DFT results

Zn3STe2 (C222)
functional: PET-MAD-S 1.6 (machine-learned potential)
incompressibility: 54 GPa

ordered ZnSn0.5Si0.25Ge0.25O3 (R3)
functional: DFT (PBE)
incompressibility: 188 GPa

ordered W0.5Mo0.5O2 (Cm)
functional: PET-OMat-S+D3(BJ) (machine-learned potential)
incompressibility: 103 GPa

Zn5S2SeTe2 (Imm2)
functional: Stillinger-Weber (force field)
incompressibility: 83 GPa

Bi3Sb (Fm-3m)
functional: DFT (PBEsol)
incompressibility: 62 GPa

Mg2AgCuAs2 (P-4m2)
functional: SevenNet-0 (machine-learned potential)
incompressibility: 76 GPa

CoPtNi (Imm2)
functional: PET-OMat-S (machine-learned potential)
incompressibility: 172 GPa

Ir2PtAl4 (C2/m)
functional: MACE-MPA-0 (machine-learned potential)
incompressibility: 93 GPa